Calculated properties

| formula | space group | theory | electron effective mass [m₀] |
|---|---|---|---|
| monoclinic tin niobium oxide (SnNbO₄) | Cm, No. 8 | DFT-r2SCAN | 2.00 |
| CuAlTeSe | Cc | DFT-r2SCAN | 0.15 |
| rhombohedral lead nickelate (PbNiO₃) | R3c, No. 161 | r2SCAN+U | 0.27 |
| InF3 | Pm-3m | DFT-r2SCAN | 0.44 |
| Ti2SnTaO8 | Cmmm | r2SCAN+U | 26.00 |
| hexagonal FrH₄LiN₂ | P6₂22, No. 180 | DFT-r2SCAN | 0.40 |
| tetragonal double perovskite AgAuCl₆Cs₂ | - | r2SCAN+rVV10 | 0.40 |
| monoclinic potassium chromium plutonium selenide (K₃CrPu₂Se₆) | C2/m, No. 12 | r2SCAN+rVV10 | 2.70 |
| K4TlPu3O12 | Fmmm | DFT-r2SCAN | 4.80 |
| tetragonal cesium rubidium vanadium selenide (CsRb₂VSe₄) | I-42m, No. 121 | r2SCAN+rVV10 | 1.30 |
| orthorhombic lithium gadolinium manganese oxide (LiGdMnO₃) | Cmcm, No. 63 | r2SCAN+U | 0.40 |
| rhombohedral Ag₂GeO₆Te | R3, No. 146 | DFT-r2SCAN | 0.29 |
| trigonal rubidium calcium uranium bromide (RbCaUBr₆) | P-31c, No. 163 | r2SCAN+U | 9.80 |
| triclinic C₂₆H₄₆Si₂ | P-1, No. 2 | r2SCAN+rVV10 | 5.20 |
| Na3WH8 | I-42m | DFT-r2SCAN | 9.90 |
| tetragonal strontium technetium oxide (Sr₂TcO₄) | I4/mmm, No. 139 | DFT-r2SCAN | 1.40 |
| orthorhombic Au₂O₇Te₂ | Pba2, No. 32 | r2SCAN+rVV10 | 0.86 |
| orthorhombic scandium niobium iridium antimonide (ScNbIr₂Sb₂) | Pmn2₁, No. 31 | DFT-r2SCAN | 0.65 |
| monoclinic C₇H₈BrNO₂S | P2₁/c, No. 14 | r2SCAN+rVV10 | 4.90 |
| monoclinic KPS₄Zn | P2₁/m, No. 11 | r2SCAN+rVV10 | 1.20 |
| cubic platinum tin selenide (PtSnSe) | P2₁3, No. 198 | DFT-r2SCAN | 1.40 |
| rhombohedral Cl₆K₂RbSb | R3, No. 146 | r2SCAN+rVV10 | 4.10 |
| Ca6Se5 | C2/m | r2SCAN+rVV10 | 0.60 |
| trigonal cesium indium fluoride (Cs₃In₂F₉) | P-3m1, No. 164 | DFT-r2SCAN | 0.63 |
| trigonal IO₆SrTl | P312, No. 149 | DFT-r2SCAN | 0.46 |
| monoclinic lithium niobium oxide (Li₂Nb₄O₁₁) | C2/m, No. 12 | r2SCAN+rVV10 | 1.50 |
| rhombohedral K₂O₆PbSe₂ | R-3m, No. 166 | DFT-r2SCAN | 0.49 |
| Rb2PdBi2 | Cmcm | r2SCAN+rVV10 | 0.18 |
| orthorhombic Br₄Cl₄CrLi₅ | Cmmm, No. 65 | r2SCAN+U | 17.00 |
| rhombohedral B₁₅CaK₇Lu₂O₃₀ | R32, No. 155 | DFT-r2SCAN | 0.64 |
| RbLiNd2S4 | Cmcm | r2SCAN+rVV10 | 0.58 |
| orthorhombic rubidium titanium bromide (RbTiBr₅) | Imm2, No. 44 | r2SCAN+rVV10 | 12.00 |